* Tl2ZrBr2Cl4 (C2/m): r²SCAN+rVV10 b-axis hole mass mh,b 1.2 m₀, mh at 6° to the (100) plane normal 1.6 m₀, hole effective mass mh* at 6° from [001] 2.8 m₀
* Ca(N3)2·2H2O (P21/c): r²SCAN+rVV10 b-axis hole mass mh,b 1.9 m₀, m* of holes at 5° from the a-axis 35 m₀, hole mass 5° off the ab-plane normal 45 m₀
* CaMnP2O7 (P-1): r²SCAN+U hole effective mass mh* at 42° from [001] 27 m₀, effective hole mass at 33 degrees from the direction perpendicular to the a–c plane 45 m₀
* SrCuScSe3 (Cmcm): DFT-r2SCAN hole mass along the a-axis 0.31 m₀, hole effective mass along the c axis 0.98 m₀, b-axis hole mass mh,b 1.8 m₀
* Na3V3O8 (C2/m): r²SCAN+U hole mass along the a-axis 5.5 m₀, b-axis hole mass mh,b 13 m₀
* NiInGaF6 (P312): r²SCAN+U hole effective mass mh* in the (001) plane 1.9 m₀, hole effective mass along the c axis 1.4 m₀
* C12H30N2O14 (P-1): r²SCAN+rVV10 hole eff. mass (9° from [011]) 39 m₀
* K2LiInP2 (Ibam): r²SCAN+rVV10 hole mass along the a-axis 0.57 m₀, hole effective mass along the c axis 0.76 m₀, b-axis hole mass mh,b 14 m₀
* Li4FeZrO6 (C2): r²SCAN+U hole mass 16° off the ab-plane normal 1.7 m₀, b-axis hole mass mh,b 1.8 m₀, m* of holes at 16° from the a-axis 31 m₀
* Cs2ThSe3 (C2/m): r²SCAN+rVV10 m* of holes at 17° from the a-axis 0.93 m₀, b-axis hole mass mh,b 1.6 m₀, hole mass 17° off the ab-plane normal 5.0 m₀
* Rb3Tl3CdBr8 (R-3m): r²SCAN+rVV10 hole effective mass mh* in the (001) plane 2.9 m₀, hole effective mass along the c axis 1.0 m₀
* Zn2CrV3O8 (R-3): r²SCAN+U hole effective mass mh* in the (001) plane 6.7 m₀, hole effective mass along the c axis 4.5 m₀
* Nd3NiGaS7 (P63): DFT-r2SCAN hole effective mass mh* in the (001) plane 2.2 m₀, hole effective mass along the c axis 4.4 m₀
* KNaP3 (Fmmm): DFT-r2SCAN hole effective mass along the c axis 0.47 m₀, b-axis hole mass mh,b 0.63 m₀, hole mass along the a-axis 0.77 m₀
* Na4Sc3TcO8 (R-3m): DFT-r2SCAN hole effective mass mh* in the (001) plane 4.5 m₀, hole effective mass along the c axis 20 m₀
* ordered Cs0.5K1.5ZnSn (Pm): DFT-r2SCAN hole effective mass mh* at 11° from [001] 0.97 m₀, b-axis hole mass mh,b 2.2 m₀, mh at 11° to the (100) plane normal 3.8 m₀